Simulation summary

When the (131) facet of C49 titanium disilicide (Cmcm) is calculated with r2SCAN+rVV10, the specific surface energy is 1.86 J/m².
We ran r2SCAN on the (110) facet of tetragonal Zn<sub>8</sub>GeSi<sub>7</sub>Sb<sub>16</sub> (I-4) and found that its specific surface energy is 0.78 J/m².
When the (001) facet of tetragonal zirconium copper germanide Zr<sub>4</sub>CuGe (I422) is calculated with r2SCAN, the specific surface energy is 1.83 J/m².
We ran r2SCAN on the (130) facet of orthorhombic ruthenium niobium oxide RuNbO<sub>4</sub> (Cmmm) and found that its specific surface energy is 1.14 J/m².
We ran r2SCAN on the (112) facet of triclinic NaAg<sub>15</sub>Ga<sub>16</sub>Se<sub>24</sub>S<sub>8</sub> (P1) and found that its specific surface energy is 0.50 J/m².
We ran r2SCAN+rVV10 on the (110) facet of monoclinic nickel osmium antimonide NiOsSb<sub>6</sub> (C2/m) (no spin) and found that its specific surface energy is 1.14 J/m².
We ran PBEsol on the (101) surface of Sr2Ag2Al (Fdd2) and found that its specific surface energy is 0.73 J/m².
We ran r2SCAN on the (010) surface of MgAg6Al3 (P21/m) and found that its specific surface energy is 1.00 J/m².
When the (011) facet of orthorhombic Ca<sub>3</sub>Ag<sub>3</sub>Zn<sub>8</sub> intermetallic (Immm) is calculated with r2SCAN+rVV10, the specific surface energy is 1.12 J/m².
When the (001) facet of LTT La<sub>2</sub>NiO<sub>4</sub> is calculated with r2SCAN, the specific surface energy is 1.14 J/m².
When the (102) facet of monoclinic Ni<sub>4</sub>Ge<sub>3</sub>Si (P2<sub>1</sub>/m) (no spin) is calculated with r2SCAN, the specific surface energy is 1.62 J/m².
When the (010) surface of Cd3Te2Se (Imm2) is calculated with r2SCAN+rVV10, the specific surface energy is 0.37 J/m².
When the (100) surface of CoPd3Si8 (Pm-3m) (no spin) is calculated with r2SCAN, the specific surface energy is 1.02 J/m².
When the (201) facet of orthorhombic thulium cobalt germanide TmCoGe (Pnma) (no spin) is calculated with PBEsol, the specific surface energy is 1.60 J/m².
When the (110) facet of monoclinic iridium palladium indium boride Ir<sub>32</sub>PdIn<sub>15</sub>B<sub>32</sub> (C2/m) is calculated with r2SCAN, the specific surface energy is 1.40 J/m².
We ran r2SCAN on the (021) facet of orthorhombic V<sub>20</sub>RuSi<sub>4</sub>C<sub>7</sub> (Cmm2) and found that its specific surface energy is 2.47 J/m².